Calculated properties

| Compound | Space group | Case | Theory | a [Å] | Cell length c [Å] | Average of the 6 shortest interatomic distances from the doping site [Å] | Lattice volume change on a per-atom basis [%] |
|---|---|---|---|---|---|---|---|
| ordered In0.5Ga0.5AlO3 | R3 | Sn-for-Ga substitution, 1 out of 4 | GGA-PBE | 5.094 | 13.93 | 2.197 | 3.025 |